First-principles data

compound & system & functional & remark & C$_{Q}$(¹¹⁵In) [MHz] \\
\hline
c-In$_{2}$O$_{3}$ & Ga$_{\mathrm{In}}$–Ga$_{\mathrm{In}}$ complex, charge +1, spin 1/2, on the In site with 6 O at a mean 2.18 Å and the In site with 6 O at a mean 2.19 Å, about C1 symmetry, nucleus: In with 6 O at 2.13 to 2.27 Å, 4.78 Å from the atom with the most spin & r2SCAN on HSE06 geometries & the sign means little, as η is near 1 & 95.5 \\